Calculated properties

HSE06 gives substitutional Na on the Nb site (Na<sub>Nb</sub>) (site 1 of 2) in monoclinic Nb<sub>6</sub>C<sub>5</sub> (1 in 18) a D(E) averaged from about 0.4 eV below to about 0.4 eV above E<sub>F</sub> of 0.233 states/eV per atom.
r²SCAN predicts that a (10-10)-oriented hexagonal TiCoGe surface [P6<sub>3</sub>mc] (13.7 Å film) has a surface energy per unit area of 2.50 J m⁻².
r²SCAN predicts that Sn substituting for Al in Pt3Al [Pm-3m] (1 in 8) has a lattice constant a of 3.907 Å, a doped-site bond distance d<sub>avg</sub>, averaged over the 12 nearest neighbours of 2.814 Å and a ΔV/V (per-atom volumes) of 1.367 %.
HSE06 gives a (11-20)-oriented rhombohedral SrAg<sub>2</sub>Zn surface [R3m] (4.5 Å film) a work function φ of 3.44 eV.
HSE06 predicts that a (100) film of BaNi2Si (about 10 Å thick, with Ca for the outermost Ba) has a work function φ of 3.58 eV.
HSE06 gives substitutional Pd on the Zn site (Pd<sub>Zn</sub>) in monoclinic ZnWO<sub>4</sub> [P2/c] (1 in 4) a calculated largest spacing between adjacent energy levels near the Fermi level of 2.348 eV, a calculated energy separation between the highest filled and lowest empty states of 2.348 eV, a net μ<sub>spin</sub> per cell of 2 μB and a largest on-site spin moment of 1.428 μB.
r²SCAN gives tetragonal CsCaP [P4/nmm] a calculated largest spacing between adjacent energy levels near the Fermi level of 1.910 eV and a calculated energy separation between the highest filled and lowest empty states of 1.910 eV.
r2SCAN+SOC predicts that a (001)-oriented orthorhombic BaAsF surface [Cmcm] (6.5 Å film) has an electron affinity (EA) of 3.08 eV.
LDA predicts that the (100) surface of WTiSi2 [Pmn21] (7.9 Å film) has a work function φ of 4.38 eV.
r²SCAN predicts that a (10-11)-oriented rhombohedral Ni<sub>3</sub>Ge<sub>2</sub> surface [R-3m] (8.3 Å film) has an average nearest-neighbor distance of 2.381 Å, a height difference between the highest and lowest nuclei in the film of 7.239 Å and a separation of the closest pair of atoms of 2.361 Å.
r²SCAN gives a neutral Au monovacancy (V<sub>Au</sub>) in trigonal AuInSb [P3m1] (27-atom cell, from the pure elements) a defect formation energy of 0.53 eV.
PBEsol predicts that a Se-on-Cl substitution in InAgCs2Cl6 [I4/mmm] (1 in 18) has an energy of substitution of 2.68 eV.
PBEsol predicts that the (100) surface of Sc2MoGa5 [I4mm] (9.2 Å film) has a surface energy per unit area of 1.48 J m⁻².
r²SCAN gives a neutral Ga monovacancy (V<sub>Ga</sub>) in monoclinic CsGaSe<sub>2</sub> [C2/c] (32-atom cell) a mean radial shift ⟨Δr⟩ of the defect's first neighbours (negative if inward) of -0.163 Å and a greatest distance moved by any host atom of 0.821 Å.
PBEsol predicts that triclinic In<sub>2</sub>B<sub>2</sub>As<sub>3</sub>Sb [P1] has a D(E) averaged from about 0.4 eV below to about 0.4 eV above E<sub>F</sub> of 0.214 states/eV per atom.
r²SCAN predicts that substitutional In on the Sn site (In<sub>Sn</sub>) in rhombohedral Na<sub>2</sub>CdSnBr<sub>6</sub> [R3] (1 in 4) has a lattice constant a of 7.317 Å, a cell length c of 19.82 Å, a doped-site bond distance d<sub>avg</sub>, averaged over the 6 nearest neighbours of 2.927 Å and a ΔV/V (per-atom volumes) of -0.515 %.
r2SCAN0 predicts that trigonal Rb<sub>2</sub>RhF<sub>6</sub> [P-3m1] (remark: doubtful) has a calculated largest spacing between adjacent energy levels near the Fermi level of 3.499 eV.
HSE06 gives Hf substituting for Zr in ZrRuNiIn [F-43m] (1 in 8) a D(E) averaged from about 0.4 eV below to about 0.4 eV above E<sub>F</sub> of 0.542 states/eV per atom.
PBEsol gives a (110)-oriented tetragonal Sc<sub>5</sub>MnCu<sub>4</sub> surface [P4/mmm] (6.7 Å film) a D(E) averaged from about 0.2 eV below to about 0.2 eV above E<sub>F</sub> of 1.094 states/eV per atom and a largest on-site spin moment of 2.746 μB.
r²SCAN predicts that a neutral C monovacancy (V<sub>C</sub>) in hexagonal Sc<sub>4</sub>SnC<sub>2</sub>Se [P-6m2] (32-atom cell, from the pure elements) has a defect formation energy of 2.12 eV.
r²SCAN predicts that substitutional Cu on the Ni site (Cu<sub>Ni</sub>) in tetragonal Zr<sub>4</sub>FeNi [I422] (1 in 4) has a D(E) averaged from about 0.4 eV below to about 0.4 eV above E<sub>F</sub> of 1.072 states/eV per atom.
r²SCAN predicts that S substituting for Cl (2-fold site) in K2NaIrCl6 [I4/m] (1 in 18) has a lattice constant a of 6.974 Å, a cell length c of 10.32 Å, a mean shortest interatomic distance from the doping site of 2.240 Å and a ΔV/V (per-atom volumes) of 0.174 %.
r²SCAN predicts that a neutral Sb monovacancy (V<sub>Sb</sub>) (next to 10 Ti) in monoclinic Ti<sub>10</sub>PdSb<sub>5</sub> [C2] (32-atom cell, from the pure elements) has a defect formation energy of 4.28 eV.
MS-B86bl predicts that rhombohedral Pt<sub>6</sub>Al<sub>8</sub>Si [R-3] has a D(E) averaged from about 0.4 eV below to about 0.4 eV above E<sub>F</sub> of 0.180 states/eV per atom.
PBEsol gives Y3RhGa3Sn2 [P-62m] a lowest optical-branch frequency at the BZ center (negative for an imaginary mode) of 91.61 cm⁻¹.
PBEsol gives a (100)-oriented tetragonal VPt<sub>7</sub> surface [I4/mmm] (9.7 Å film) a calculated band-gap energy of 0.00 eV.
HSE06 predicts that a (11-20)-oriented trigonal RhCo<sub>2</sub>Ni surface [P3m1] (3.8 Å film) has a D(E) averaged from about 0.2 eV below to about 0.2 eV above E<sub>F</sub> of 0.271 states/eV per atom, a spin polarisation in the vicinity of the Fermi level of -28.56 % and a largest on-site spin moment of 2.241 μB.
PBEsol gives Ta6NbWC4N4 [Fmm2] an enthalpy of formation of -0.78 eV per atom.
PBEsol gives substitutional Fe on the Mn site (Fe<sub>Mn</sub>) in orthorhombic Mg<sub>3</sub>MnO<sub>4</sub> [Cmmm] (1 in 8) an energy of substitution of 1.00 eV.
PBEsol gives cubic Fe<sub>2</sub>AlSi [Pm-3m] a D(E) averaged from about 0.4 eV below to about 0.4 eV above E<sub>F</sub> of 0.845 states/eV per atom.
r²SCAN gives a (100)-oriented tetragonal MgNiSi surface [P4/nmm] (5.8 Å film) (remark: doubtful) a D(E) averaged from about 0.2 eV below to about 0.2 eV above E<sub>F</sub> of 0.442 states/eV per atom.
EAM (force field) predicts that monoclinic Mg<sub>2</sub>PdAu<sub>6</sub> [C2/m] has a lowest optical-branch frequency at the BZ center (negative for an imaginary mode) of 58.46 cm⁻¹.